amorphous Ga-Zn oxide (Ga:Zn = 5:1), Ga atom (bonded to 5 O; 3.15 Å from the defect) at an O vacancy holding two H (charge +2; as one H on metal and a hydroxyl; the missing O was bonded to 3 Ga; nearest metals Ga at 1.6 Å, Ga at 2.6 Å, Ga at 3.0 Å, Ga at 3.3 Å and Ga at 3.3 Å) / DFT-r2SCAN (remark: not checked against measurements; a learned potential made the glass; without the cell's charged background, about 0.2 eV higher per unit of positive charge; with the core hole its sign may differ) / initial-state Ga 1s core-level shift (CLS) from the mean Ga binding energy in the defect-free film: 0.49 eV / ΔE<sub>B</sub>(Ga 1s, initial state) with respect to the same site in the defect-free cell: 0.29 eV
amorphous indium gallium oxide with an atomic In:Ga ratio of 2:1, Ga atom (neighbours O at 1.86, 1.90, 1.94, 2.07 and 2.08 Å; nearest metal Ga at 3.15 Å), no defects, quench #4 / DFT-r2SCAN (remark: not checked against measurements; a learned potential made the glass) / initial-state Ga 1s core-level shift (CLS) from the mean Ga binding energy in the defect-free film: 0.42 eV
amorphous gallium zinc oxide with an atomic Ga:Zn ratio of 2:1, Ga atom (bonded to 4 O; 3.77 Å from the defect) at an O vacancy with one H 3.4 Å away (charge +1; as H on metal; the missing O was bonded to 2 Ga and 1 Zn; the metals nearest to the vacant site are Ga at 1.7 Å, Ga at 2.0 Å, Zn at 2.1 Å, Ga at 3.3 Å and Zn at 3.4 Å) / DFT-r2SCAN (remark: not checked against measurements; a learned potential made the glass; without the cell's charged background, about 0.2 eV higher per unit of positive charge; with the core hole its sign may differ) / initial-state Ga 1s core-level shift (CLS) from the mean Ga binding energy in the defect-free film: -0.29 eV / ΔE<sub>B</sub>(Ga 1s, initial state) with respect to the same site in the defect-free cell: -0.04 eV
amorphous multicomponent oxide with In, Ga and Zn cations in a mole ratio of 1:4:1, Ga atom (bonded to 5 O; to 6 O without the defect; 2.35 Å from the defect) at an O vacancy holding one H (charge +1; as H on metal; the missing O was bonded to 3 Ga; nearest metals Ga at 1.7 Å, Ga at 1.9 Å, Ga at 2.4 Å, Ga at 3.6 Å and Ga at 3.8 Å) / DFT-r2SCAN (remark: not checked against measurements; a learned potential made the glass; without the cell's charged background, about 0.2 eV higher per unit of positive charge; with the core hole its sign may differ) / initial-state Ga 1s core-level shift (CLS) from the mean Ga binding energy in the defect-free film: 0.27 eV / ΔE<sub>B</sub>(Ga 1s, initial state) with respect to the same site in the defect-free cell: 0.44 eV
amorphous gallium zinc oxide with an atomic Ga:Zn ratio of 1:1, Ga atom (bonded to 4 O; 3.77 Å from the defect) at an O vacancy (charge +2; the missing O was bonded to 2 Ga and 1 Zn; nearest metals Ga at 1.7 Å, Ga at 2.0 Å, Zn at 2.3 Å, Ga at 2.6 Å and Ga at 2.7 Å) / DFT-r2SCAN (remark: not checked against measurements; a learned potential made the glass; without the cell's charged background, about 0.2 eV higher per unit of positive charge; with the core hole its sign may differ) / initial-state Ga 1s core-level shift (CLS) from the mean Ga binding energy in the defect-free film: 0.28 eV / ΔE<sub>B</sub>(Ga 1s, initial state) with respect to the same site in the defect-free cell: 0.41 eV
Ga<sub>2</sub>O<sub>3</sub> (amorphous), Ga atom (bonded to 4 O; 4.00 Å from the defect) at interstitial H (charge +1; as a hydroxyl; nearest metals Ga at 2.4 Å, Ga at 2.5 Å, Ga at 3.0 Å, Ga at 3.1 Å and Ga at 3.2 Å) / DFT-r2SCAN (remark: not checked against measurements; a learned potential made the glass; without the cell's charged background, about 0.2 eV higher per unit of positive charge; with the core hole its sign may differ) / initial-state Ga 1s core-level shift (CLS) from the mean Ga binding energy in the defect-free film: 0.56 eV / ΔE<sub>B</sub>(Ga 1s, initial state) with respect to the same site in the defect-free cell: 0.10 eV
amorphous multicomponent oxide with In, Ga and Zn cations in a mole ratio of 2:3:1, Ga atom (neighbours O at 1.81, 1.81, 1.84 and 1.86 Å; nearest metal Ga at 3.16 Å), no defects, quench #6 / DFT-r2SCAN (remark: not checked against measurements; a learned potential made the glass) / initial-state Ga 1s core-level shift (CLS) from the mean Ga binding energy in the defect-free film: 0.08 eV